First-principles data

H2 adsorbed on amorphous SiO2 with 4.1 OH per nm², carrying the product of O-H* + Mo(cht)(CO)3 → O-Mo(CO)3(cht·H)* (A = 1.45 nm² per cell) was studied in ωB97M-V//r2SCAN+rVV10 (remark: not checked against measurements; one patch of a glass that a learned potential made; the slab has a lower form), where its molecular ΔE_ads (negative for binding) equals -0.18 eV.